Crystal	Symmetry	Case	Method	Remark	Fermi contact hyperfine coupling of ¹²⁵Te [MHz]	Anisotropic ¹²⁵Te hyperfine constant b (A∥ = a + 2b) [MHz]
diamond cubic Si	Fd-3m	S on Si's site next to Te on Si's site, charge +1, spin 1/2, about Cs symmetry, nucleus: Te with 3 Si at 2.56 to 2.57 Å, part of the defect, 4.04 Å from the atom with the most spin	r2SCAN on HSE06 geometries	probably depends on the cell's size; sensitive to the k-mesh; the isotropic part lacks core polarization; in a test radical the isotropic part was over 25% off the all-electron value	-687	-8.42